crystal & symmetry & system & theory & result & experiment \\
\hline
B-type Sc2O3 & C2/m & - & r2SCAN & ρ 4.14 g/cm^3; signed distance to the hull of all other phases (positive above) 66 meV per atom; cohesive energy (E_coh) 7.11 eV per atom & density 4.163 g/cm³ (monoclinic); Sc2O3 (Ia-3): cohesive energy 7.07 eV per atom (heats of formation) \\
Zr5TaSi4 & P4/m & (201) surface & r2SCAN & workfunction 4.07 eV & - \\
GdPt4In & F-43m & - & r2SCAN & formation energy per atom -0.87 eV per atom & - \\
LiMnTiO4 (lithium manganese titanium oxide) & C2/c & - & r2SCAN+U & ρ 3.89 g/cm^3; signed distance to the hull of all other phases (positive above) 26 meV per atom & - \\
MgI2O6 & P2_1 & - & r2SCAN & magnetic moment 0.00 μB per atom & - \\
Ga2O3 (gallium oxide) & Cc & - & r2SCAN+rVV10 & B_0 53 GPa & Ga2O3 (β, C2/m): bulk modulus 202 GPa \\
intermetallic La3Ga4 & R-3 & - & r2SCAN & magnetic moment 0.00 μB per atom & - \\
Al4CO4 & Cmc2_1 & - & r2SCAN & calculated electronic band gap 4.34 eV & - \\
Fe5Co6Ge (iron cobalt germanide) & Immm & (123)-oriented surface & r2SCAN & surface energy σ 2.44 J/m² & - \\
spinel Ga2MgO4 & Fd-3m & - & HSE06 & n-type Fermi surface complexity factor N_v*K* from HSE06 1; HSE06 conduction-band effective mass in the light-mass direction 0.31 m₀; effective mass m* of electrons along the axis of largest mass from the HSE06 hybrid functional 0.31 m₀; smallest HSE06-calculated vertical energy difference between the electron band and the next band near the CB edge 2.89 eV; assured electron complexity factor (HSE06) 1; assured conduction-band density of states effective mass at the HSE06 level 0.31 m₀ & - \\
Ga4SnO7 & Pmn21 & - & r2SCAN & formation energy per atom -1.88 eV per atom & - \\
PtBi24As7S48 & P1 & - & r2SCAN+rVV10 & formation energy per atom -0.33 eV per atom & - \\
Zr4RuTe4 (zirconium ruthenium telluride) & I4/m & (110)-oriented surface & r2SCAN & surface energy σ 0.41 J/m² & - \\
ZnMnO3 & R3c & - & r2SCAN & magnetic moment 0.00 μB per atom & - \\
Ni5B3 & Cmcm & - & r2SCAN & calculated electronic band gap 0.00 eV & - \\
Sr3Ga2P4 (strontium gallium phosphide) & C2/c & - & HSE06 & calculated minimum direct band gap 1.88 eV; calculated fundamental gap including spin–orbit effects 1.77 eV; ρ 3.89 g/cm^3; signed distance to the hull of all other phases (positive above) -15 meV per atom & density 3.931 g/cm³ (monoclinic, single crystal, 200 K, X-ray density) \\